Simulation summary

| crystal | space group | case | functional | remark | result |
|---|---|---|---|---|---|
| SnRu6Hf5 | No. 71 | point defect B_i^{×}, supercell of 24 atoms | HSE06 | - | density of states within about 0.4 eV of the Fermi level 0.201 states/eV per atom |
| BaCdOPo | P63mc | - | HSE06 | - | calculated smallest direct gap 1.461 eV |
| NbCrPt6 | P4/mmm | neutral O interstitial, 32-atom cell | HSE06 | - | density of states within about 0.4 eV of the Fermi level 0.391 states/eV per atom; spin polarisation near the Fermi level 18.79 %; net spin moment of the cell 14.74 μB; largest spin moment on one atom 3.613 μB |
| AuPd5(010) | No. 12 | t_film = 8.3 Å | r2SCAN+SOC | doubtful: it includes the strain energy of another functional's geometry | surface energy 1.75 J/m² |
| Pd2B | Pnnm | - | HSE06 | - | density of states within about 0.4 eV of the Fermi level 0.204 states/eV per atom |
| GaInPSb | No. 8 | - | r2SCAN | - | lattice constant a 14.07 Å; lattice constant b 4.250 Å; lattice constant c 12.06 Å |
| Hg2Ca(11-20) | No. 191 | t_film = 4.9 Å | r2SCAN | doubtful | density of states within about 0.2 eV of the Fermi level 0.742 states/eV per atom |
| La3P2S | P-3m1 | neutral La vacancy (next to 3 P and 3 S), 54-atom cell | LDA | doubtful | density of states within about 0.4 eV of the Fermi level 0.219 states/eV per atom |
| PdCu7Co | No. 44 | - | EAM (force field) | - | shear modulus (Hill average) 40.43 GPa; Young's modulus (Hill average) 109.6 GPa; highest zone-centre vibration of the computed cell 241.2 cm⁻¹; energy of mixing from CoPd8 and CoCu8 in the I4/mmm structure 0.704 meV/atom; Poisson's ratio (Hill average) 0.355; longitudinal speed of sound in a polycrystal 4.406 km/s |
| NiPdLa4 | No. 124 | - | PBEsol | - | bulk modulus 51 GPa |
| IrBa | No. 194 | point defect C_i^{×}, supercell of 32 atoms | PBEsol | doubtful | density of states within about 0.4 eV of the Fermi level 0.570 states/eV per atom |
| RuCaP | No. 129 | - | r2SCAN | - | formation energy -0.92 eV per atom |